DFT results

compound	symmetry	system	theory	specific surface energy [J m-2]
SrNi2Ge2	I4/mmm	(102) surface, no spin	DFT (r2SCAN)	1.01